Computed values

compound  symmetry  case  theory  remark  electron effective mass [electron masses]
Al5PAs4  R3m, no. 160  biaxial ε∥ = +1%, (0001) plane  RPBE  -  0.33
YSc2InN4  I4/mmm, no. 139  with the lattice vectors of YSc2GaN4  r²SCAN  -  0.35
PtZrTiS6  -  isolated sheet, with the lattice vectors of HfZrTiS6  GGA-PBE  -  1.09
In2Al3AsSb4  Imm2  on the lattice of Ga2Al3AsSb4  GGA-PBE  -  0.10
W4S7Se  P3m1, no. 156  biaxial ε∥ = +0.5%, (0001) plane  PBE+D3(BJ)  doubtful  0.57
Sr2Bi2O4BrCl  Amm2  -  GGA-PBE  -  0.64
Ba3SrTa2O9  P-3m1, no. 164  -  GGA-PBEsol  -  0.68
SrMg2P2  P-3m1, no. 164  -  GGA-PBE  -  0.39
GeSi2N4  Cc, no. 9  biaxial ε∥ = -2%, (001) plane  GFN1-xTB (tight binding)  -  0.72
SnCdO2  Cm  on the lattice of SnGeO2  LDA  -  0.86
LiPO3  R3m  -  optB88-vdW  -  0.62
ZrTi3O8  C222  +3.6% shear strain between [100] and [010]  r²SCAN  doubtful: the cells may differ in a second way, such as a distortion that only some of them made, so their differences needn't come from the stated change  0.76
GaAl4P4As  R3m  at 2 GPa  GGA-PBEsol  -  0.32
PbSnS2  -  sheet  GGA-PBEsol  -  0.20
GeS2-II  -  biaxial ε∥ = -1%, (110) plane  GGA-PBEsol  -  0.80
ZnGaAlO4  R3m  +1.12% shear strain between [11-20] and [1-100]  GGA-PBEsol  -  0.27
TaMnCoAl  F-43m, no. 216  -  rSCAN  -  1.03
AsTaF8  Cmmm, no. 65  -  GGA-PBE  -  3.00
PbS  -  sheet  LDA  -  0.15
Li2PbTiO4  I-4m2  -  GGA-PBEsol  doubtful: the gap is so narrow that the bands may be inverted  0.79
Mo3WSe8  Pmm2, no. 25  biaxial ε∥ = +1.5%, (010) plane  GFN1-xTB (tight binding)  -  1.00
GaAl3PAs3  Cm, no. 8  -  WC  doubtful  0.32
ScPb2SbO6  P4/mmm  +2.4% biaxial strain in the (100) plane  GGA-PBE  -  0.34
Ruddlesden–Popper KLaTiO4  -  biaxial ε∥ = -0.8%, (001) plane  r²SCAN  -  0.88